Simulation summary

| compound | symmetry | functional | volume [Å³ per atom] |
|---|---|---|---|
| GaInSSe | P3m1, No. 156 | HSE06+D3 | 26.0 |